PBE predicts that Sc3InO6 in R3, no. 146 (uniaxial [0001] strain of -3.6%) has a mean ε_trans of 0.911 %.
r2SCAN gives α2-Ti3Ga (uniaxial [11-20] strain of -0.75%) a mean ε_trans of 0.249 %.
PBE gives InGaScAlO6 in R3, no. 146 (uniaxial [0001] strain of -3%) a mean ε_trans of 0.724 %.
PBE gives Li4SrSe2Br2 in P4/mmm, no. 123 (uniaxial [110] strain of -0.75%) a mean ε_trans of 0.185 %.
PBE gives C14 HfFe2 in P63/mmc, no. 194 (uniaxial [0001] strain of +1.5%) a mean ε_trans of -0.386 %.
PBEsol predicts that Li3Ti8O16 in P-4m2, no. 115 (uniaxial [001] strain of -1.5%) has a mean ε_trans of 0.496 %.
r²SCAN+rVV10 gives ReCl6 in R-3, no. 148 (uniaxial [0001] strain of -1%) a mean ε_trans of 0.187 %.
PBE gives VHfTaC3 in P-3m1, no. 164 (uniaxial [0001] strain of +1.6%) a mean ε_trans of -0.382 %.